First-principles data

otherwise clean, siloxane-terminated (0001) surface of α-quartz SiO$_{2}$ at an adsorbed HCl coverage of 2.8 nm⁻², reaction HCl(g) → HCl(surface, split or whole), surface area of 1.44 nm² per cell; r2SCAN+rVV10 (remark: not checked against measurements; a rebuilt layer, which a real surface needn't reach); mean reaction energy (from zero up to this coverage): -0.68 eV; mean reaction energy (from 1.4 per nm² up to this coverage): -0.53 eV
amorphous InGaZnO$_{4}$ cooled from the melt at 270 K/ps, O atom (bonded to 2 In and 1 Ga; 2.59 Å from the defect) at interstitial H (charge -1; as a hydroxyl; nearest metals Ga at 2.4 Å, In at 2.5 Å, Zn at 2.5 Å, In at 2.8 Å and In at 2.8 Å); HSE06 on r2SCAN geometries (remark: such values missed their lab check; a learned potential made the glass; metals trap two of the electrons, and in HSE06 such forms are almost never as stable as charge +1; includes a lasting rearrangement of the glass); quadrupole coupling C_Q of ¹⁷O: 5.17 MHz